Fe5O6 (space group P21) (gap: own, wavelength: 589, thickness: 30) was studied in r2SCAN+U with independent particles and r2SCAN+U's gap, at long wavelengths, where its long-wavelength refractive index (IPA) equals 2.54 and its long-wavelength birefringence in the independent-particle approximation equals 0.318.
Within DFT-HSE06, pyrochlore Y2Ge2O7 (space group Fd-3m) is found to have a calculated VBM–CBM gap of 5.19 eV.
Within DFT-r2SCAN, AlVO4 (space group Cmcm) is found to have a shear modulus μ of 76 GPa and an E-modulus of 188 GPa.
Within DFT-r2SCAN, Cu4Au5Al (space group P4/m) is found to have a current spin polarization (I_maj − I_min)/(I_maj + I_min) of 0.00 %, a smallest principal value of the plasma frequency tensor of 7.65 eV, an ω_p (maximum over directions) of 7.77 eV, a ρλ product of 9.3 10⁻¹⁶ Ω m², a (ρλ)_min (best transport axis) of 9.1 10⁻¹⁶ Ω m² and a ρ_0λ along the worst transport axis of 9.5 10⁻¹⁶ Ω m².
Within DFT-r2SCAN, a (01-18)-oriented BaSr₂As₂O₈ surface (space group #166) is found to have a surface energy γ of 0.73 J/m^2.
Cr₇Cs₆Te₁₀ (space group #38) was studied in DFT-HSE06, where its calculated VBM–CBM gap equals 1.80 eV.
Within Boltzmann equation in r2SCAN, with Sn's mass set to 72.6, IrSn₂O₆ (space group #136) (temperature: 300, mass of: Sn, mass: 72.6) (remark: without scattering by spins) is found to have a r2SCAN Boltzmann-transport lattice thermal conductivity κ_lat at 300 K, averaged over x, y and z, with the mass of one element artificially changed of 32.98 W/(m K), a r2SCAN Boltzmann-transport lattice thermal conductivity κ_l along the best-conducting direction at 300 K after mass substitution on one element of 40.70 W/(m K), a lowest directional κ_L at 300 K (r2SCAN, phonon BTE, mass of one element altered) of 29.13 W/(m K), a κ_L,max/κ_L,min at 300 K (r²SCAN, BTE, mass of one element modified) of 1.40, a mean phonon thermal conductivity of the isotopically pure crystal at 300 K from the Boltzmann transport equation in r2SCAN, with the mass of one element altered of 33.62 W/(m K) and a r2SCAN phonon thermal conductivity in the a direction at 300 K from Boltzmann transport theory with one element's mass artificially altered of 29.13 W/(m K).
In₄TeSe₂ (space group #58) was studied in r2SCAN+rVV10, where its calculated VBM–CBM gap equals 0.00 eV.
a (112)-oriented OsRuZrSi surface (space group #129) was studied in DFT-r2SCAN, where its surface energy γ equals 2.22 J/m^2.
VO (space group P-6m2) was studied in r2SCAN+U, where its ρ equals 5.66 g/cm³ and its ΔE vs. competing phases equals 363 meV atom⁻¹. When VO (Fm-3m) is measured, the density is 5.6 g/cm³.
InRb₃As₂ (space group #72) was studied in r2SCAN+rVV10, where its ρ equals 4.00 g/cm³, its ΔE vs. competing phases equals -15 meV atom⁻¹ and its cohesive energy equals 2.46 eV/atom.
MgCd4Ge2Te4Se3 (space group P3m1) was studied in DD-RSH-CAM with spin-orbit coupling, where its calculated VBM–CBM gap equals 1.30 eV.
Within DFT-r2SCAN, alumina (space group #58) is found to have a net magnetic moment μ of 0.00 μB per atom.
Be₄Au₃Pd (space group #146) was studied in linear response in r2SCAN, where its electron-phonon coupling constant λ equals 0.61.
Within DFT-r2SCAN, Ga10ON8 (space group P3m1) is found to have a principal plasma energy ratio ħω_p,mid/ħω_p,max of 1, a solar absorption efficiency of a flat surface of 75 %, a daylight transmittance at a film thickness of 200 nm of 2 %, a Q_LSP (−ε′/ε″) at 555 nm of 0.00, a reflectance at 555 nm of 23 % and a reflectivity difference ΔR between polarisations at λ = 555 nm of 12 points.
Within DFT-HSE06, BiThLaTe (space group #129) is found to have a calculated VBM–CBM gap of 0.00 eV.